When trigonal ZrS2 (0001) on top of marcasite-type OsSb2 (110) is calculated with r2SCAN+rVV10, the W_sep is 0.39 J/m2, the shortest interatomic distance across the interface is 2.85 Å and the dipole-induced potential shift at the interface is 1.23 eV.
When orthorhombic BiInO3 (010) on top of orthorhombic LaYO3 (100) is calculated with r2SCAN+rVV10, the W_sep is 2.27 J/m2, the shortest interatomic distance across the interface is 2.11 Å and the dipole-induced potential shift at the interface is 0.73 eV.
When orthorhombic RuGa2 (001) on top of rhombohedral KPrTe2 (0001) is calculated with r2SCAN+rVV10, the W_sep is 0.33 J/m2, the shortest interatomic distance across the interface is 3.23 Å and the dipole-induced potential shift at the interface is 2.09 eV.
When C49 ZrSi2 (021) on top of cubic La2O3 (110) is calculated with r2SCAN+rVV10 (remark: this method failed a lab check: work of separation), the W_sep is 1.19 J/m2.
When monoclinic SrBi2O4 (100) on top of B1 MgO (100) is calculated with r2SCAN+rVV10, the W_sep is 0.34 J/m2, the shortest interatomic distance across the interface is 2.75 Å and the dipole-induced potential shift at the interface is -0.27 eV.
When anti-K2NiF4-type Ca4Bi2O (001) on top of monoclinic YTaO4 (11-1) is calculated with r2SCAN+rVV10, the W_sep is 0.72 J/m2, the shortest interatomic distance across the interface is 2.29 Å and the dipole-induced potential shift at the interface is 0.18 eV.
We ran r2SCAN+rVV10 on a Sn (100) coating on orthorhombic perovskite-structured CaSnO3 (001) (remark: this method failed a lab check: a work of adhesion's change between two substrates) and found that its W_sep is 1.05 J/m2, its work of adhesion Wad (at most 2γ_metal) is 1.05 J/m2 and its contact angle is 39 deg.
When a Zn (0001) coating on ruthenium diboride-structured RuB2 (210) is calculated with r2SCAN+rVV10, the W_sep is 2.35 J/m2, the contact angle is 0 deg and the equilibrium interfacial distance d0 is 1.22 Å.
We ran r2SCAN+rVV10 on tetragonal InGaP2 (100) [zincblende (110)] on top of rhombohedral AlF3 (10-14) and found that its W_sep is 0.68 J/m2, its shortest interatomic distance across the interface is 1.99 Å and its dipole-induced potential shift at the interface is -1.74 eV.
When cubic AlP (110) on top of tetragonal AlInP2 (112) [zincblende (110)] is calculated with r2SCAN+rVV10, the W_sep is 2.12 J/m2, the shortest interatomic distance across the interface is 2.37 Å and the dipole-induced potential shift at the interface is 0.10 eV.
When Fd-3m TiW(110) [bcc (110)] on Cmcm ScSi(111) is calculated with r2SCAN+rVV10, the W_sep is 3.72 J/m2, the shortest interatomic distance across the interface is 2.55 Å and the contact potential difference Φ(TiW) − Φ(ScSi) is 0.58 eV.
When I41/a SrMoO4(112) on R-3m RbLuO2(10-14) is calculated with r2SCAN+rVV10, the W_sep is 0.86 J/m2, the shortest interatomic distance across the interface is 2.48 Å and the dipole-induced potential shift at the interface is 2.05 eV.
When tetragonal Sn (100) on top of orthorhombic ScAlN2 (100) [wurtzite (11-20)] is calculated with r2SCAN+rVV10 (remark: this method failed a lab check: work of separation), the W_sep is 1.14 J/m2.
When Ag(111) on ZrO2(001) (tetragonal zirconia structure) is calculated with r2SCAN+rVV10 (remark: this method failed a lab check: a work of adhesion's change between two substrates), the W_sep is 0.63 J/m2, the work of adhesion Wad (at most 2γ_metal) is 0.63 J/m2 and the contact angle is 119 deg. Experiment gives Ag on ZrO2 a work of adhesion of 0.43 J/m² (liquid metal).
We ran r2SCAN+rVV10 on cubic TiRu (110) on top of rhombohedral LaAlO3 (11-20) (remark: this method failed a lab check: work of separation) and found that its W_sep is 2.36 J/m2.
We ran r2SCAN+rVV10 on a RuAl (110) coating on rutile-structured MgF2 (100) (remark: this method failed a lab check: a work of adhesion's change between two substrates) and found that its W_sep is 0.35 J/m2, its work of adhesion Wad (at most 2γ_metal) is 0.35 J/m2 and its contact angle is 151 deg.
We ran r2SCAN+rVV10 on a Cd (0001) coating on wurtzite-structured BeO (10−10) (remark: this method failed a lab check: a work of adhesion's change between two substrates) and found that its W_sep is 0.41 J/m2, its work of adhesion Wad (at most 2γ_metal) is 0.41 J/m2 and its contact angle is 96 deg.
When face-centered cubic Au (111) on top of trigonal Ho2O2Se (0001) is calculated with r2SCAN+rVV10 (remark: this method failed a lab check: work of separation), the W_sep is 0.82 J/m2.
We ran r2SCAN+rVV10 on P63/mmc Mo2GaC(10-10) on I41/amd LuPO4(100) (remark: this method failed a lab check: work of separation) and found that its W_sep is 0.49 J/m2.
We ran r2SCAN+rVV10 on tetragonal Sn (100) on top of D0a Cu3Al (100) and found that its W_sep is 1.79 J/m2, its shortest interatomic distance across the interface is 2.62 Å and its contact potential difference Φ(Sn) − Φ(Cu3Al) is -0.75 eV.
We ran r2SCAN+rVV10 on cubic Laves phase MgCu2 (110) on top of tetragonal InGaAs2 (100) [zincblende (110)] (remark: this method failed a lab check: work of separation) and found that its W_sep is 1.71 J/m2.
We ran r2SCAN+rVV10 on hexagonal Ta4AlC3 (0001) on top of orthorhombic LaYO3 (001) (remark: this method failed a lab check: work of separation) and found that its W_sep is 2.28 J/m2.
We ran r2SCAN+rVV10 on antiperovskite Ti3AlC (100) on top of monoclinic HfTe3 (001) and found that its W_sep is 1.54 J/m2, its shortest interatomic distance across the interface is 2.74 Å and its contact potential difference Φ(Ti3AlC) − Φ(HfTe3) is -0.45 eV.
We ran r2SCAN+rVV10 on P63/mmc Co(10-10) on P4/nmm SrHCl(001) (remark: this method failed a lab check: work of separation) and found that its W_sep is 0.65 J/m2.
When a TiAl (101) coating on ZrO2 (101) (tetragonal zirconia type) is calculated with r2SCAN+rVV10 (remark: this method failed a lab check: a work of adhesion's change between two substrates), the W_sep is 1.68 J/m2, the work of adhesion Wad (at most 2γ_metal) is 1.68 J/m2 and the contact angle is 100 deg.
When tetragonal Ti2N (110) on top of tetragonal TiAl3 (112) is calculated with r2SCAN+rVV10, the W_sep is 3.09 J/m2, the shortest interatomic distance across the interface is 2.57 Å and the contact potential difference Φ(Ti2N) − Φ(TiAl3) is -0.73 eV.
When monoclinic NbSb2 (10-1) on top of o-Zr3N4 (100) is calculated with r2SCAN+rVV10 (remark: this method failed a lab check: work of separation), the W_sep is 1.05 J/m2.
We ran r2SCAN+rVV10 on a Pb (001) coating on anti-CdI2-structured Ta2C (01−11) and found that its W_sep is 1.68 J/m2, its work of adhesion Wad (at most 2γ_metal) is 0.93 J/m2, its contact angle is 0 deg and its equilibrium interfacial distance d0 is 2.40 Å.
When HfO2 (001) (Pbca) on top of monoclinic ScTaO4 (010) is calculated with r2SCAN+rVV10, the W_sep is 2.89 J/m2, the shortest interatomic distance across the interface is 2.06 Å and the dipole-induced potential shift at the interface is 0.86 eV.
We ran r2SCAN+rVV10 on P63/mmc BN(0001) on I-42d CuAlS2(101) and found that its W_sep is 0.26 J/m2, its shortest interatomic distance across the interface is 3.13 Å and its dipole-induced potential shift at the interface is -0.25 eV.
We ran r2SCAN+rVV10 on tetragonal CdSnP2 (110) on top of tetragonal KN3 (112) and found that its W_sep is 0.49 J/m2, its shortest interatomic distance across the interface is 2.30 Å and its dipole-induced potential shift at the interface is 2.28 eV.
When tetragonal SrNb4O6 (001) on top of α-Ta (100) is calculated with r2SCAN+rVV10, the W_sep is 2.26 J/m2, the shortest interatomic distance across the interface is 2.15 Å and the contact potential difference Φ(SrNb4O6) − Φ(Ta) is -0.96 eV.